DFT results

bare TiN(100), reaction RuCpEt(CO)2 → Ru(C5H5)(CO)2* + Et* (RuCpEt(CO)2 = dicarbonyl(cyclopentadienyl)(ethyl)ruthenium) at a full inhibitor layer of aniline (bound by aniline → C6H6N* + ½ H2; 4.5 per nm²), less one molecule per cell,, 1.78 nm² cell, gas at 10 Pa | transition-state theory on optB88-vdW//r2SCAN+rVV10 (remark: not checked against measurements; with estimated vibrations) | Arrhenius activation energy of the reaction from the adsorbed state (250 °C) 1.44 eV | log10 of the rate constant of the reaction from the adsorbed state in s⁻¹ (250 °C) 1.0 | log10 of the reverse rate constant in s⁻¹ (250 °C) 10.8 | log10 of the forward rate per site in s⁻¹, ignoring the reverse reaction (250 °C) -3.9
methylated amorphous SiO2 (a model of SiOCH), with 2.8 Si-CH3 and 1.4 OH per nm², reaction [C7H17NO2Si]H* + Ru(EtCp)2 → [C7H17NO2Si]Ru(EtCp)* + EtCpH (Ru(EtCp)2 = bis(ethylcyclopentadienyl)ruthenium) at a full inhibitor layer of (3-aminopropyl)triethoxysilane (bound by APTES + H* → SiC7H18NO2* + C2H6O; 0.7 per nm²), 1.45 nm² cell | r2SCAN+rVV10 (remark: an unconfirmed saddle; one patch of a glass that a learned potential made; the slab may have a lower form) | reacting H-C distance at the transition state 1.26 Å | reacting Ru-N distance at the transition state 2.09 Å | reacting N-H distance at the transition state 1.46 Å | reacting Ru-C distance at the transition state (shortest of 5) 2.14 Å | reacting Ru-C distance at the transition state (longest of 5) 2.95 Å
clean Cu(111), reaction [C6H13S]* + Ru(tmm)(CO)3 → [C6H13S]Ru(tmm)(CO)2* + CO (Ru(tmm)(CO)3 = tricarbonyl(trimethylenemethane)ruthenium) at a full inhibitor layer of hexanethiol (bound by HexSH → C6H13S* + ½ H2; 6.1 per nm²), less one molecule per cell,, 1.48 nm² supercell, gas pressure 10 Pa | transition-state theory on r2SCAN+rVV10 (remark: not checked against measurements; a structure isn't fully relaxed; from a constrained structure, not a true saddle; with estimated vibrations) | log10 of the prefactor of the reaction from the adsorbed state in s⁻¹ (250 °C) 12.6 | log10 of the rate constant of the reaction from the adsorbed state in s⁻¹ (250 °C) -19.1 | log10 of the reaction probability per collision (250 °C) -32.3
clean Ru(10-10), HfCl4 adsorbed on a full inhibitor layer of aniline (bound by aniline → C6H6N* + ½ H2; 3.3 per nm²), less one molecule per cell,, supercell area of 0.92 nm² | transition-state theory on optB88-vdW//r2SCAN+rVV10 (remark: not checked against measurements; its electronic state is in doubt; r2SCAN+rVV10's magnetism here may be an artefact; with estimated vibrations) | Arrhenius activation energy of molecular desorption (250 °C) 1.54 eV | log10 of the rate constant of molecular desorption in s⁻¹ (150 °C) -0.5 | log10 of the rate constant of molecular desorption in s⁻¹ (250 °C) 3.0 | log10 of the rate constant of molecular desorption in s⁻¹ (350 °C) 5.4
W(110), with half a layer of O in threefold hollows (2×1), reaction [C6H6N]* + MoO2Cl2 → Cl* + [C6H6N]MoO2Cl at a full inhibitor layer of aniline (bound by aniline → C6H6N* + ½ H2; 3.5 per nm²), 1.70 nm² cell | r2SCAN+rVV10 (remark: an unconfirmed saddle) | Bader charge of the reacting W atom at the transition state 0.47 e | Bader charge of the reacting N atom at the transition state -1.25 e | Bader charge of the reacting Mo atom at the transition state 2.45 e | Bader charge of the reacting Cl atom at the transition state -0.61 e
a-Al2O3 with a surface OH coverage of 7.2 per nm², reaction O-H* + MoO2(acac)2 → O-MoO2(acac)* + Hacac (MoO2(acac)2 = bis(acetylacetonato)dioxomolybdenum) at a full inhibitor layer of acetylacetone (enol) (bound by Hacac + OH* → C5H7O2* + H2O; 3.6 per nm²), supercell area of 1.11 nm² | optB88-vdW//r2SCAN+rVV10 (remark: not checked against measurements; one patch of a glass that a learned potential made; the slab has a lower form) | transition-state energy (relative to the separated reactants) 1.32 eV | reaction energy (from the separated reactants to the adsorbed products) -0.35 eV | reaction energy (from the separated reactants to the separated products) 0.04 eV
clean Mo(110), reaction C2H5* → C2H4 + H* at a full inhibitor layer of iodoethane (bound by EtI → C2H5* + I*; 2.6 per nm²), supercell area of 1.54 nm² | optB88-vdW//r2SCAN+rVV10 (remark: r2SCAN+rVV10 missed its lab check on layers' densities and losses) | activation barrier 0.33 eV | reaction energy (to the adsorbed products) 0.03 eV | reaction energy (to the separated products) 1.03 eV | desorption energy of the gaseous product 1.00 eV
a-HfO2 with a surface OH coverage of 6.7 per nm², reaction [C4H9S]* + HfCpCl3 → Cl* + [C4H9S]Hf(C5H5)Cl2 (HfCpCl3 = trichloro(cyclopentadienyl)hafnium) at a full inhibitor layer of butanethiol (bound by BuSH + OH* → C4H9S* + H2O; 3.3 per nm²), 1.19 nm² supercell, gas pressure 10 Pa | transition-state theory on optB88-vdW//r2SCAN+rVV10 (remark: not checked against measurements; from a constrained structure, not a true saddle; in the adsorbed product the ligand only bridges to the surface; one patch of a glass that a learned potential made; the constraint may raise the top; the products lie above the transition state; with estimated vibrations) | log10 of the net rate per site in s⁻¹, ignoring competing reactions (150 °C) -1.3 | log10 of the net rate per site in s⁻¹, ignoring competing reactions (250 °C) 1.2 | log10 of the net rate per site in s⁻¹, ignoring competing reactions (350 °C) 0.8
amorphous Si3N4 with surface densities of 4.3 NH2 and 4.3 NH per nm², HfCl4 adsorbed on a full inhibitor layer of octylphosphonic acid (bound by OctPO3H2 + NH2* → PC8H18O3* + NH3; 4.3 per nm²), supercell area of 1.16 nm² | transition-state theory on r2SCAN+rVV10 (remark: not checked against measurements; one patch of a glass that a learned potential made; the slab has a lower form; with estimated vibrations) | log10 of the rate constant of molecular desorption in s⁻¹ (150 °C) 12.6
w-CoO(0001) with a bridging OH density of 5.7 × 10¹⁴ cm⁻² (Co native oxide model), MoCl5 adsorbed on a full inhibitor layer of 3-hexyne (bound by hexyne + H* → C6H11*; 2.8 per nm²), less one molecule per cell,, supercell area of 1.40 nm² | transition-state theory on rev-vdW-DF2//r2SCAN+rVV10 (remark: not checked against measurements; this method nearly closes the oxide's gap; with estimated vibrations) | Arrhenius activation energy of molecular desorption (400 °C) 2.43 eV | log10 of the rate constant of molecular desorption in s⁻¹ (250 °C) -5.7 | log10 of the rate constant of molecular desorption in s⁻¹ (400 °C) -0.5 | log10 of the rate constant of molecular desorption in s⁻¹ (550 °C) 2.8
Mo native oxide, modeled as a-MoO3 with 4.1 OH/nm², reaction [C2H3O2]* + MoO2Cl2 → Cl* + [C2H3O2]MoO2Cl* at a full inhibitor layer of acetic acid (bound by AcOH + OH* → C2H3O2* + H2O; 4.1 per nm²), supercell area of 1.46 nm² | ωB97M-V//r2SCAN+rVV10 (remark: not checked against measurements; a structure isn't fully relaxed; from a constrained structure, not a true saddle; one patch of a glass that a learned potential made; the reference layer relaxed to a lower form) | transition-state energy (relative to the separated reactants) -0.06 eV | activation barrier (from the adsorbed state) 0.69 eV